* MgO (Fm-3m), Tc on Mg's site, net spin 2 μB at charge +1 and 1 μB at charge 0: DD-r2SCAN (+/0) CTL above the VBM 5.23 eV, (+/0) CTL below the CBM 3.39 eV
* reaction WF5(NiPr2)(g) + e⁻ → WF5⁺(g) + NiPr2(g) + 2e⁻: PBE0-D3(BJ)//ωB97X-D3(BJ) (remark: not checked against measurements) thermochemical threshold E_th(0 K) 11.97 eV
* Zr(NEtMe)4 adsorbed on a free monolayer of WS2, coverage 0.72 per nm², intact: ωB97M-V//r2SCAN+rVV10 (remark: not checked against measurements) adsorption energy E_ads (negative = exothermic) -1.04 eV
* amorphous In-Zn-O with In:Zn = 1:2, Zn atom (bonded to 4 O at 1.94 to 2.07 Å), quenched structure 7, no defects: r2SCAN with semicore states (remark: such values missed their lab check; a learned potential made the glass) ⁶⁷Zn quadrupolar coupling constant C_Q 13.1 MHz
* Nb4N3 (No. 139), Au diffusing by the vacancy mechanism, substituting for Nb, as a complex with a vacant Nb site: RPBE on r2SCAN geometries (remark: the same calculation in r2SCAN missed its lab check) extrinsic diffusion activation energy (fixed vacancy concentration) 2.95 eV
* amorphous Ga-Zn oxide (Ga:Zn = 1:1), O atom (bonded to 1 Ga and 3 Zn at 1.91 to 2.29 Å), defect-free, quenched sample 3: r2SCAN with semicore states (remark: such values missed their lab check; a learned potential made the glass) ¹⁷O quadrupolar coupling constant C_Q 3.85 MHz
* unmodified RuAl (110) surface, ordered monolayer of the alkyne C8H6 (R-C≡CH → RCC* + ½ H2, R = phenyl), grafting density 3.99 molecules/nm², 2 per simulation cell: optB88-vdW on rev-vdW-DF2 geometries (remark: not checked against measurements; r2SCAN+rVV10's magnetism here may be an artefact; noisy by about 0.05 eV) WF of the uncoated surface 4.92 eV
* Sc/Mo co-substituted HfO2 (monoclinic, P21/c) with cation fractions of 6.25% and 3.12%, respectively, zero pressure, one Hf29Sc2MoO64 SQS: r2SCAN+rVV10 (remark: not checked against measurements) computed E_g (counting any defect levels) 2.02 eV
* chlorine transfer to the surface (SiCl4* → SiCl3* + Cl*) on tetragonal WSi2(112) with Si termination and an initial Cl adatom density of 8.0 nm⁻², surface cell area 1.24 nm²: harmonic transition-state theory on RPBE//rev-vdW-DF2 (remark: the surface itself rearranges; the layer has a lower arrangement that the search missed; the barrier may be too high, as the path starts above the reactants' lowest state; the layer rearranges into a higher form than its reference, and a lower one may exist; may include a further rebuilding of the surface; may be too fast, as any rise to the separated fragments isn't counted; the reactant is unbound in this method, so this means little) log10 k_fwd (s⁻¹) at 200 °C -36.5, log10 k_fwd (s⁻¹) at 300 °C -28.1, log10 k_fwd (s⁻¹) at 400 °C -22.2
* [NbO(C2H3O2)(C2H4O2)(OH)2(H2O)] dissolved in water, distorted octahedral, singlet, ligand bound by 2 carboxyl O, protonated at carboxyl O; ligand, in any protonation state: acetate: ωB97M-V/SMD//B3LYP-D4 with no outer waters intrinsic atomic orbital partial charge on niobium 1.81 e, Σq_IAO over the C2H4O2 ligand 0.07 e, Σq_IAO over the C2H3O2 ligand -0.52 e, oxo oxygen partial charge from intrinsic atomic orbital analysis -0.66 e, net IAO charge on the coordinated water molecule 0.12 e, mean IAO charge of the hydroxo ligands -0.41 e
* (-111) facet of monoclinic HfO2 hydroxylated to 2.3 terminal and 2.3 bridging OH sites per nm², band of the umbrella of CH3 bonded to Al and Hf (one mode per cell) at the reacting site after the step O-H* + AlMe3 → O-AlMe2* + CH4, cell area 1.3 nm²: r2SCAN+rVV10 (remark: not checked against measurements; the product may have lower forms) IR intensity per cell with the field normal to the surface 2.2 km/mol
* bare Pt(111) slab, N atom (in C6H18HfN3; bonded to 2 C and Hf; one of 2 alike) of the adsorbed product of the step Hf(NMe2)4 → Hf(NMe2)3* + NMe2*, surface concentration Γ = 0.94 nm⁻²: PBEsol ΔSCF on r2SCAN+rVV10 geometries (remark: not checked against measurements; the program warned about the relaxation's electronic state; the product may have lower forms) N 1s core-level shift relative to N bonded to 2 C and Hf in gas-phase Hf(NMe2)4 (adsorbate-free surface's work function added) 0.39 eV